Task: estimate the r2SCAN+rVV10 result for Tl2HgSiTe4 (I-42m).
Answer: cell volume per atom 31 Å3/atom

Task: estimate the r2SCAN meta-GGA result for CdMnS2 (cadmium manganese sulfide) (P3m1).
Answer: ΔE_f -0.9 eV/atom

Task: estimate the derived from r2SCAN and from AFQMC on cohesion (with the RPA's size correction) result for NaZnP (sodium zinc phosphide) (P4/nmm).
Answer: volumetric cohesive energy from auxiliary-field quantum Monte Carlo 0.1334 eV/Å³

Task: estimate the HSE06+D3 result for ordered HgTe0.8S0.2 (R3m).
Answer: calculated bandgap energy 0.0 eV

Task: estimate the r2SCAN+rVV10 result for ordered GaSn0.5Ge0.5Se3 (Fdd2).
Answer: compression modulus 26 GPa

Task: estimate the HSE06 hybrid DFT result for yttrium trinitrate (P21/c).
Answer: calculated bandgap energy 5.4 eV

Q: What does r2SCAN meta-GGA give for strontium monoaluminate (P21)?
A: The rigidity modulus is 49 GPa and the Young's modulus E is 123 GPa.

Task: estimate the r2SCAN meta-GGA result for the Mn-Fe compound Mn2Fe7 (P-3m1).
Answer: density 7.39 g cm⁻³, energy relative to competing phases 104 meV per atom, cohesive energy 4.24 eV/atom and DOS(E_F) 0.77 per eV per atom

Task: estimate the AMSET (on r2SCAN's bands) result for BaCdPF (P4/nmm).
Answer: electron mobility in the cell 67.5 cm²/Vs and hole mobility in the cell 15.0 cm²/Vs

Task: estimate the r2SCAN, at 300 K with vibrations result for La6MoO12 (lanthanum molybdenum oxide) (R-3).
Answer: equilibrium volume at room temperature (r2SCAN + phonons) 16.18 Å3/atom

Task: estimate the r2SCAN meta-GGA result for Cs2SiS3 (C2/m).
Answer: ΔE_f -1.3 eV/atom

Task: estimate the r2SCAN, harmonic result for the Y-Ru compound Y2Ru (Pnma).
Answer: minimum optical phonon frequency at q = 0 (r2SCAN, imaginary given as negative) 11 cm-1, r2SCAN wavenumber of the highest optical mode at Γ excluding the non-analytical term 184 cm-1, r2SCAN frequency of the softest cell-doubling mode (imaginary shown as negative) -20 cm-1, phonon ω_min (r2SCAN, negative if imaginary, else 0) -20 cm-1 and phonon cutoff frequency from r2SCAN 193 cm-1

Task: estimate the scattering in proportion to the density of states in r2SCAN result for orthorhombic barium digermanide (temperature: 900).
Answer: Seebeck coefficient S at 900 K and zero doping for a scattering rate proportional to the density of states 142 uV/K

Task: estimate the r2SCAN meta-GGA result for a (100) slab of Cd2ZnS3 (cadmium zinc sulfide) (Imm2).
Answer: E_surf 0.5 J m⁻²

Q: What does HSE06 hybrid DFT give for Sr2GdMoO6 (P21/c) (remark: the magnetic order is undecided)?
A: The net magnetization is 0.8 μB per atom.

Q: What does r2SCAN+U give for K2MnV2O7 (potassium manganese vanadium oxide) (P-421m)?
A: The density is 2.81 g cm⁻³ and the energy relative to competing phases is -13 meV per atom.